First-principles data

Q: What does r²SCAN give for Mg5Pt2Ga5 intermetallic (C2/m, monoclinic)?
A: The density of states at the Fermi level with spin-orbit coupling is 0.27 per eV per atom.

Task: estimate the r²SCAN result for BaH4P2O8 (Pccn, orthorhombic).
Answer: E_above_hull 0.0 meV atom⁻¹, E_coh per atom 4.82 eV atom⁻¹ and crystal density 3.20 g cm⁻³
As measured, it has a density of 3.21 g/cm³ (orthorhombic, single crystal).

Task: estimate the r2SCAN+U result for radium manganese osmium oxide (RaMnOsO6) (C2, monoclinic).
Answer: electron band mass 4.30 m0

Q: What does r²SCAN give for calcium platinum silicide (Ca8Pt2Si) (Cm, monoclinic)?
A: The average Bader volume of Ca is 18.9 Å3, the average Bader volume of Pt is 60.8 Å3 and the average Bader volume of Si is 58.0 Å3.

Task: estimate the r2SCAN+U result for FeP2O6 (C2/c, monoclinic).
Answer: crystal density 3.24 g cm⁻³

Task: estimate the r²SCAN result for LaRhCuGa2 (I-4m2).
Answer: Bader partial charge averaged over La sites 1.56 e, Bader partial charge averaged over Rh sites -0.96 e, Bader partial charge averaged over Cu sites -0.35 e and Bader partial charge averaged over Ga sites -0.13 e

Q: What does r²SCAN give for Ba5Sr5Mg2 intermetallic (C2/m, monoclinic)?
A: The g(EF) is 1.14 per eV per atom.

Task: estimate the r2SCAN+U result for mercury cadmium manganese oxide (Hg2CdMnO6) (P-1, triclinic).
Answer: average Bader volume of Hg 21.6 Å3, average Bader volume of Cd 14.4 Å3, average Bader volume of Mn 7.4 Å3 and average Bader volume of O 14.5 Å3

Task: estimate the r2SCAN+rVV10 result for C12H16F6O6 (P21212, orthorhombic).
Answer: E_above_hull 242 meV atom⁻¹, E_coh per atom 4.55 eV atom⁻¹ and crystal density 1.65 g cm⁻³

Q: What does r2SCAN+rVV10 give for C18H12F2O6 (P21/c, monoclinic)?
A: The C 2p orbital occupancy per atom is 2.6, the occupied C 2p band center relative to the valence band maximum is -4.96 eV, the H 1s orbital occupancy per atom is 0.7, the occupied H 1s band center relative to the valence band maximum is -5.82 eV, the O 2p orbital occupancy per atom is 4.4 and the occupied O 2p band center relative to the valence band maximum is -4.67 eV.

Task: estimate the r2SCAN+U result for NiHo2B4O10 (P21/c, monoclinic).
Answer: 300 K effective density of valence-band states NV 2.1e+20 cm^-3, energy separation to the next valence band of the same spin 0.00 eV and depth of the opposite-spin valence-band top below the VBM 0.40 eV

Q: What does r2SCAN+rVV10 give for C16H10CdN6S2 (P-1)?
A: The formation enthalpy is 0.09 eV atom⁻¹.